compound & system & method & remark & quadrupole coupling C_Q of ¹⁷O [MHz] \\
\hline
InGaZnO$_{4}$ (amorphous, quench rate = 3 K/ps) & O atom (bonded to 1 In and 3 Zn; 3.21 Å from the defect) at an O vacancy holding two H (charge +2; as one H on metal and a hydroxyl; the missing O was bonded to 3 In and 1 Zn; nearest metals In at 2.1 Å, In at 2.1 Å, In at 2.6 Å, Zn at 2.7 Å and Ga at 3.2 Å) & LAK on r²SCAN geometries & such values missed their lab check; a learned potential made the glass & -2.81 \\